Calculated properties

methylated amorphous SiO2 with 2.8 Si-CH3/nm² and 1.4 OH/nm² (model of SiOCH), reaction Ru(tmm)(CO)3 → Ru(tmm)(CO)2* + CO (Ru(tmm)(CO)3 = tricarbonyl(trimethylenemethane)ruthenium) at a full inhibitor layer of octylphosphonic acid (bound by OctPO3H2 + OH* → PC8H18O3* + H2O; 0.7 per nm²), 1.45 nm² cell, gas at 10 Pa
functional: transition-state theory on optB88-vdW//r2SCAN+rVV10
remark: not checked against measurements; a spectator ligand has slipped on or left its metal; from a constrained structure, not a true saddle; one patch of a glass that a learned potential made; the constraint may raise the top; the slab may have a lower form; the true top may be higher; with estimated vibrations
log10 of the site-normalized net reaction rate in s⁻¹ at 150 °C, with competing channels neglected: -18.3
log10 of the site-normalized net reaction rate in s⁻¹ at 250 °C, with competing channels neglected: -14.9
log10 of the site-normalized net reaction rate in s⁻¹ at 350 °C, with competing channels neglected: -12.6

clean W(110), reaction [C5H14NSi]* + SiH2(NEt2)2 → NEt2* + [C5H14NSi]SiH2(NEt2)* (SiH2(NEt2)2 = bis(diethylamino)silane) at a full inhibitor layer of (dimethylamino)trimethylsilane (bound by SiMe3(NMe2) → SiC5H14N* + ½ H2; 2.0 per nm²), 1.48 nm² cell, gas at 10 Pa
functional: transition-state theory on optB88-vdW//r2SCAN+rVV10
remark: not checked against measurements; from a constrained structure, not a true saddle; the final products' energy is unknown; with estimated vibrations
log10 of the site-normalized net reaction rate in s⁻¹ at 150 °C, with competing channels neglected: -42.2
log10 of the site-normalized net reaction rate in s⁻¹ at 250 °C, with competing channels neglected: -34.8
log10 of the site-normalized net reaction rate in s⁻¹ at 350 °C, with competing channels neglected: -29.8

clean Ru(0001), reaction [C6H15O3Si]* + Hf(NEtMe)4 → NEtMe* + [C6H15O3Si]Hf(NEtMe)3* (Hf(NEtMe)4 = tetrakis(ethylmethylamido)hafnium) at a full inhibitor layer of trimethoxy(propyl)silane (bound by Si(nPr)(OMe)3 → SiC6H15O3* + ½ H2; 1.9 per nm²), 1.57 nm² cell, gas at 10 Pa
functional: transition-state theory on r2SCAN+rVV10
remark: not checked against measurements; with estimated vibrations
log10 of the site-normalized net reaction rate in s⁻¹ at 150 °C, with competing channels neglected: -27.1
log10 of the site-normalized net reaction rate in s⁻¹ at 250 °C, with competing channels neglected: -23.3
log10 of the site-normalized net reaction rate in s⁻¹ at 350 °C, with competing channels neglected: -20.6

OH-terminated a-HfO2 (6.7 groups/nm²) following O–H* + Ru(C5H4C2H5)2(g) → O–Ru(C5H4C2H5)* + C5H5C2H5(g), reaction Ru(EtCp)* + H2 → RuH(EtCp)* + H* (with that H on an atom that held the fragment), 1.19 nm² cell, gas at 10 Pa
functional: transition-state theory on r2SCAN+rVV10
remark: not checked against measurements; one patch of a glass that a learned potential made; the adsorbed molecule has a nearly broken bond; the product can fall back, so it assumes a further step that takes 1 s; the reference surface relaxed to a lower form; with estimated vibrations
log10 of the site-normalized net reaction rate in s⁻¹ at 150 °C, with competing channels neglected: -17.7
log10 of the site-normalized net reaction rate in s⁻¹ at 250 °C, with competing channels neglected: -16.3
log10 of the site-normalized net reaction rate in s⁻¹ at 350 °C, with competing channels neglected: -15.4
log10 of the site-normalized net reaction rate in s⁻¹ at 450 °C, with competing channels neglected: -14.7

amorphous Si3N4 with 4.3 F and 4.3 NH per nm², reaction Hf(NMe2)4 → Hf(NMe2)3* + NMe2* (opening one of the surface's Si-N bonds; Hf(NMe2)4 = tetrakis(dimethylamido)hafnium), 1.16 nm² cell, gas at 10 Pa
functional: transition-state theory on optB88-vdW//r2SCAN+rVV10
remark: r2SCAN+rVV10 missed its lab check on sticking probabilities; crowded by its periodic images; its edge-sharing tetrahedra may be unusually reactive; one patch of a glass that a learned potential made; the product can fall back, so it assumes a further step that takes 1 s; the saddle may be that of another motion; the slab has a lower form
log10 of the site-normalized net reaction rate in s⁻¹ at 150 °C, with competing channels neglected: 0.9
log10 of the site-normalized net reaction rate in s⁻¹ at 250 °C, with competing channels neglected: -2.5
log10 of the site-normalized net reaction rate in s⁻¹ at 350 °C, with competing channels neglected: -4.8
log10 of the site-normalized net reaction rate in s⁻¹ at 450 °C, with competing channels neglected: -6.5

a-Al2O3 (7.2 OH/nm²), reaction O-H* + MoO2Cl2 → O-MoO2Cl* + HCl at a full inhibitor layer of dichlorodimethylsilane (bound by SiMe2Cl2 + H* → SiC2H6Cl* + HCl; 3.6 per nm²), less one molecule per cell,, 1.11 nm² cell, gas at 10 Pa
functional: transition-state theory on rev-vdW-DF2//r2SCAN+rVV10
remark: not checked against measurements; one patch of a glass that a learned potential made; the slab has a lower form; with estimated vibrations
log10 of the site-normalized net reaction rate in s⁻¹ at 250 °C, with competing channels neglected: -9.0
log10 of the site-normalized net reaction rate in s⁻¹ at 400 °C, with competing channels neglected: -7.2
log10 of the site-normalized net reaction rate in s⁻¹ at 550 °C, with competing channels neglected: -6.1